[PBEsol] zinc-blende beryllium telluride, under uniaxial strain of +1% in the [001] direction, other dimensions fixed: computed smallest direct gap = 3.575 eV [lab value: unstrained BeTe (F-43m): smallest direct gap 4.1 eV (298 K)]